Calculated properties

compound	symmetry	system	method	remark	result	lab value
nitrosyl fluoride (NOF)	P2$_1$2$_1$2$_1$	at a pressure of 4.5 GPa	r²SCAN+D3(BJ)	doubtful: the cells may differ in a second way, such as a distortion that only some of them made, so their differences needn't come from the stated change	lowest optical-branch frequency at the BZ center (negative for an imaginary mode) 55.46 cm^-1	-
Ba2Sn3O8	C2/m	-	PBEsol+D3	-	lowest optical-branch frequency at the BZ center (negative for an imaginary mode) 91.81 cm^-1	-
CdIn2GeSbAs3	Cm	-1.5% uniaxial strain along [010]	PBEsol	-	lowest optical-branch frequency at the BZ center (negative for an imaginary mode) 39.81 cm^-1	-
lithium aluminum oxide (LiAlO$_2$)	I$\bar{4}$2d	in the LiGaO$_2$ lattice	PBEsol	-	lowest optical-branch frequency at the BZ center (negative for an imaginary mode) 274.1 cm^-1; one-third of the trace of the high-frequency dielectric tensor 2.859; directionally averaged long-wavelength refractive index 1.691; birefringence Δn (n$_e$ − n$_o$) 0.023	unstrained LiAlO2 (phase not stated): refractive index = 1.624 (at 589 nm, in the basal plane)
TiV2C2	Immm	-	vdW-DF3-opt2	-	lowest optical-branch frequency at the BZ center (negative for an imaginary mode) 216.2 cm^-1	-
calcium peroxide (CaO$_2$)	Cmcm	-3% (001) biaxial strain	PBEsol	-	lowest optical-branch frequency at the BZ center (negative for an imaginary mode) -61.59 cm^-1	-
ZrRuCoP$_2$	I$\bar{4}$m2	-	PBEsol	-	lowest optical-branch frequency at the BZ center (negative for an imaginary mode) 114.8 cm^-1; ab-plane electron-phonon resistivity at 300 K 36.94 μΩ-cm; phonon resistivity ρ$_{ph}$ parallel to c at T = 300 K 16.58 μΩ-cm; λ 0.482; electron mean free path at 300 K 4.965 nm	-
Sr$_4$B$_2$O$_6$BrCl	P3m1	in the Ba$_4$B$_2$O$_6$BrCl lattice	PBEsol	-	lowest optical-branch frequency at the BZ center (negative for an imaginary mode) 37.96 cm^-1; one-third of the trace of the high-frequency dielectric tensor 2.924; directionally averaged long-wavelength refractive index 1.710; birefringence Δn (n$_e$ − n$_o$) -0.073	-